formula  system  theory  remark  core-level W 4f7/2 binding energy (from the Fermi level, calibrated to one measured line) [eV]  core-level W 4f7/2 binding-energy shift (relative to the substrate's own line) [eV]  initial-state part of the W 4f7/2 shift (relative to the substrate's own line) [eV]  final-state (screening) part of the W 4f7/2 shift (relative to the substrate's own line) [eV]
pristine W(110)  surface W atom (bonded to 10 W, and to Cl of the adsorbate; level with the adsorbate-free surface's top heavy atom; one of 3 alike) beside reacted TaCl5 (split into Cl4Ta (on W) and Cl (on W)), coverage 0.88 per nm²  r2SCAN ΔSCF on r2SCAN+rVV10 geometries  its lab check passed, but had no case like this; other products may be lower  31.22  -0.17  0.02  -0.19